First-principles data

DFT-PBEsol predicts that AuRbSe (Cmcm, #63) (-2% (001) biaxial strain) has a calculated E_gap of 1.69 eV.

SevenNet-l3i5 (machine-learned potential) predicts that Mn4GaSn3 (R3) has a frequency of the lowest Γ-point optical mode (negative values denote imaginary frequencies) of 45.53 cm-1.

DFT-r2SCAN gives LaCoSb (I41md) a density ρ of 7.458 g/cm^3, a mean nearest-neighbor separation of 2.738 Å, a cell length a of 4.374 Å, a cell length c of 14.88 Å and a ⟨d⟩ from the Sb site to its 3 NNs of 2.503 Å.

MACE-MPA-0 (machine-learned potential) gives FePd5Sb (P4/mmm, #123) (-0.75% axial strain in the [110] direction) a strain energy Es of 0.395 meV atom⁻¹ and a uniaxial stress (tension positive) of -1.022 GPa.

GLLB-SC predicts that MgScAlTe4 (I-4) (+0.5% uniaxial strain along [110]) has a CBM effective mass of 0.56 mₑ.

TM predicts that CdHfN2 (I4_1/amd, #141) (remark: doubtful: it includes the strain energy of another functional's geometry) has a heat of formation of -0.82 eV per atom.

DFT (LDA) gives MoS4Ta (P-6m2, #187) a DOS within ~0.2 eV of EF of 0.403 states/eV per atom.

rev-vdW-DF2 gives CoI3 (C2/m) a cell volume per atom of 30.5 Å³ per atom.

PBEsol+DMFT predicts that güggenite (Cu2MgO3) (uniaxial strain ∥ [100]: +1%, transverse dimensions constant) has a maximum PM-phase persistent d-shell moment of 0.856 μ_B and a largest instantaneous d-shell moment m_inst of 0.938 μ_B.

rev-vdW-DF2 predicts that HfS5TeZr2 (P1, #1) (ε_biax = +2% in the (001) plane, all other strains zero) has a directionally averaged hole effective mass (harmonic mean) of 0.746 mₑ, a strain energy Es of 7.814 meV atom⁻¹ and a ⟨σ∥⟩ (tension positive) of 2.611 GPa.

DFT-PBEsol predicts that NaAuO2 (C2/m) has a ⟨d⟩ from the O site to its 2 NNs of 2.012 Å.

DFT-HSE06 gives Mg6SnO8 (Fm-3m) (-1.5% biaxial strain in the (001) plane) a calculated minimum direct energy gap of 5.635 eV, a strain energy Es of 4.225 meV atom⁻¹ and a ⟨σ∥⟩ (tension positive) of -4.278 GPa.

mBEEF predicts that Co2Si2U (Fmmm, #69) (+3% (001) biaxial strain) has a DOS within ~0.4 eV of EF of 0.780 states/eV per atom, a DOS spin polarization near EF of 21.21 % and a largest local spin magnetic moment μ_spin of 2.060 μ_B.

HISS predicts that Ba2HgS3 (Pnma, #62) has a calculated minimum direct energy gap of 2.706 eV.

DFT-r2SCAN gives C2PSeZr4 (P-6m2, #187) (using the Ti4C2PSe cell parameters) a C33 of 618.3 GPa, a C44 of 289.2 GPa, a polycrystalline Poisson's ratio ν (Hill average) of 0.295, a speed of sound (longitudinal, polycrystalline) of 8.855 km s⁻¹, an isotropic aggregate VS of 4.772 km s⁻¹ and a θD from elastic constants of 674.6 K.

vdW-DF2 gives GeHfNi4Zn2 (P4/mmm, #123) a cell volume per atom of 14.4 Å³ per atom.